- monoclinic HfO$_{2}$, Ti incorporated on the Hf sublattice complexed with Mg incorporated on the Hf sublattice, charge -1, spin 1/2, about C1 symmetry, nucleus: O with 1 Mg at 2.16 Å and 2 Hf at 2.17 to 2.23 Å, with the most spin: r2SCAN on HSE06 geometries (remark: this charge is never the stable one) ¹⁷O C$_{Q}$ -13.0 MHz, Voronoi atomic spin population ρ 0.758 electrons
- corundum (Al$_{2}$O$_{3}$), N incorporated on the O sublattice complexed with Ga incorporated on the Al sublattice, charge +2, spin 1/2, about C1 symmetry, nucleus: O with 4 Al at 1.84 to 2.01 Å, 2.41 Å from the atom with the most spin: r2SCAN on HSE06 geometries ¹⁷O C$_{Q}$ 2.11 MHz, Voronoi atomic spin population ρ 0.086 electrons
- HfZrO4 (Pc), W on Hf's site, polar orthorhombic phase, Hf and Zr in alternate (001) planes, charge -1, spin 3/2, about C1 symmetry, nucleus: O with 1 Zr at 2.11 Å, 1 Hf at 2.12 Å and 1 W at 2.13 Å, 2.13 Å from the atom with the most spin: PBEsol on HSE06 geometries (remark: the sign means little, as η is near 1) ¹⁷O C$_{Q}$ 1.89 MHz
- rutile GeO2 (P42/mnm), As on Ge's site next to a vacancy of Ge, charge -2, spin 1/2, about C1 symmetry, nucleus: O with 2 Ge at 1.77 Å, 2.78 Å from the atom with the most spin: DD-PBE0 on HSE06 geometries (remark: the sign means little, as η is near 1) ¹⁷O C$_{Q}$ -7.01 MHz
- MgO (Fm-3m), N on O's site next to Na on Mg's site, charge 0, spin 1, about C2v symmetry, nucleus: O with 6 Mg at 2.09 to 2.15 Å, 2.92 Å from the atom with the most spin, mean of 2 alike: r2SCAN on HSE06 geometries ¹⁷O C$_{Q}$ -1.16 MHz, Voronoi atomic spin population ρ 0.060 electrons
- monoclinic ZrO$_{2}$, Nb incorporated on the Zr sublattice complexed with Ge incorporated on the Zr sublattice, charge 0, spin 1/2, about C1 symmetry, nucleus: O with 1 Ge at 1.84 Å and 2 Zr at 2.12 to 2.16 Å, 1.84 Å from the atom with the most spin: r2SCAN on HSE06 geometries (remark: this charge is never the stable one) ¹⁷O C$_{Q}$ -4.48 MHz, Voronoi atomic spin population ρ 0.080 electrons